Calculated properties

tetragonal LaBiOS2 by vdW-DF3-opt2 -> formation energy -1.88 eV/atom
rhombohedral Ti24W32C39 (R3m) by r2SCAN meta-GGA -> formation energy -0.56 eV/atom
tetragonal Sc2HfSi (P42/n) by r2SCAN meta-GGA -> formation energy -0.48 eV/atom
monoclinic AlHTe (C2/m) by r²SCAN+rVV10 -> formation energy -0.33 eV/atom
Al2WO5 (P-1) by r2SCAN meta-GGA -> formation energy -2.80 eV/atom
monoclinic YRhSe3 (C2/m), spin polarization neglected by r²SCAN+rVV10 -> formation energy -1.29 eV/atom
orthorhombic Fr5BiH2 (Ibam) by r²SCAN+rVV10 -> formation energy -0.33 eV/atom
TiRuTeO7 (Pmn21) by r²SCAN+rVV10 -> formation energy -1.60 eV/atom
Ta(CN2)N (P42/m) by r²SCAN+rVV10 -> formation energy -0.58 eV/atom
monoclinic B5C2 (Cc) by r2SCAN meta-GGA -> formation energy -0.04 eV/atom
Ba9B60O20 (C2) by r2SCAN meta-GGA -> formation energy -1.29 eV/atom
cubic Na3Cd4SbS8 (P-43m) by r²SCAN+rVV10 -> formation energy -0.57 eV/atom
monoclinic barium bismuth oxide (C2/m) by r2SCAN meta-GGA -> formation energy -2.00 eV/atom
triclinic Cd7Fe23O40 (P1) by r²SCAN+U -> formation energy -1.59 eV/atom
orthorhombic Li3Nb3Mo4B20 (Immm) by r2SCAN meta-GGA -> formation energy -0.55 eV/atom
triclinic Ba2TaO5 (P1) by r2SCAN meta-GGA -> formation energy -3.04 eV/atom
hexagonal Tb9Er9CrFe2Te6 (P-62m) by r2SCAN meta-GGA -> formation energy -0.71 eV/atom
UNb3 (P21/m) by r2SCAN meta-GGA -> formation energy 0.01 eV/atom
orthorhombic Ca4HfAs4 (Cmc21) by r2SCAN meta-GGA -> formation energy -1.31 eV/atom
trigonal K3Mn4Ta3O17 (P3m1) by r2SCAN meta-GGA -> formation energy -2.49 eV/atom
triclinic WMoS8 (P-1) by r²SCAN+D4 -> formation energy -0.56 eV/atom
Mo3Te5 (C2/m) by r²SCAN+rVV10 -> formation energy -0.26 eV/atom
orthorhombic Mo4Ir5Ge (Amm2) by r2SCAN meta-GGA -> formation energy -0.26 eV/atom
orthorhombic Y3BiO6 (Pca21) by r²SCAN+rVV10 -> formation energy -3.25 eV/atom